Simulation summary

HfNbP (Pnma) by DFT (r2SCAN) -> plasma frequency ω_p 3.40 eV, rms electron group velocity at E_F 4.03 ×10⁵ m/s, resistivity–mean free path product (ρλ) 18.6 ×10⁻¹⁶ Ω m², lowest Drude plasma frequency 2.95 eV, maximum Drude plasma frequency 3.62 eV, ρλ product along the best axis 16.3 ×10⁻¹⁶ Ω m²
Fe2Pd (Fd-3m) by DFT (r2SCAN) -> number of electrons in occupied 3d states per Fe atom 6.7, Fe 3d-band center vs. E_F (occupied states) -2.66 eV, number of electrons in occupied 4d states per Pd atom 9.3, Pd 4d-band center vs. E_F (occupied states) -3.17 eV
FeSb2Zn (P-3m1) by DFT (r2SCAN) -> L* 81, redness (a*) 1, b* coordinate in CIELAB colour space 1, chroma in the CIE L*a*b* colour space 1
HgIInSe (P3m1) by r²SCAN+rVV10 -> electron mass m* in the basal (ab) plane 0.16 mₑ, effective electron mass in the c direction 0.13 mₑ
OPaS (P4/nmm) by DFT (r2SCAN) -> number of electrons in occupied 6d states per Pa atom 1.7, DOS-weighted average of E − E_VBM over occupied Pa 6d states -5.47 eV, number of electrons in occupied 5f states per Pa atom 1.7, DOS-weighted average of E − E_VBM over occupied Pa 5f states -2.14 eV, number of electrons in occupied 2p states per O atom 4.6, DOS-weighted average of E − E_VBM over occupied O 2p states -5.84 eV
MnMo5 (Cmmm) by r²SCAN + spin-orbit coupling -> MAE density 0.35 MJ/m³, magnetic anisotropy energy (MAE) 0.20 meV per magnetic atom, μ₀H_a 3.1 T, magnetic hardness parameter 2.37, BH_max limit 16 kJ/m³, magnetic polarization J (spin only) 0.28 T
Ir4La2MnSi3 (P-4m2) by DFT (r2SCAN) -> K_0 166 GPa
EuLi2Se4Si (I-42m) by DFT (r2SCAN) -> formation energy from the elements -1.37 eV/atom
O6RaRh2 (P-31m) by hybrid DFT (HSE06) -> theoretical E_gap 1.42 eV
BaCo3La2O9 (P-1) by r²SCAN+U -> V/N 12.0 Å³ per atom
Cs2Pu2F7 (Cmmm) by DFT (r2SCAN) -> theoretical E_gap 0.00 eV
Au2Li5Tl (I4/mmm) by DFT (r2SCAN) -> Au 5d PDOS at E_F (states/eV/Au atom) 0.056, Tl 6s PDOS at E_F (states/eV/Tl atom) 0.057, Tl 6p PDOS at E_F (states/eV/Tl atom) 1.29
Ag2GeHgSe2Te2 (C2) by GW (G₀W₀@HSE06) -> theoretical E_gap 0.72 eV
CuRhSb6 (C2/m) by r²SCAN+rVV10 -> D(E_F) 0.41 per eV per atom
YHfGa6 (P4/mmm) by DFT (r2SCAN) -> number of electrons in occupied 4d states per Y atom 2.5, Y 4d-band center vs. E_F (occupied states) -2.96 eV, number of electrons in occupied 5d states per Hf atom 3.3, Hf 5d-band center vs. E_F (occupied states) -2.97 eV, number of electrons in occupied 4s states per Ga atom 1.1, Ga 4s-band center vs. E_F (occupied states) -6.47 eV
Se3SiSn (P-31m) by r²SCAN+rVV10 -> unscreened free-carrier plasma energy ħω_p 2.40 eV, minimum unscreened plasma energy over polarizations 2.25 eV, lowest-energy plasmon 0.93 eV, spectral width of the transmission window above the plasmon 0.51 eV, total solar absorptance of an opaque surface 69 %, luminous transmittance of a 10 nm thick film 47 %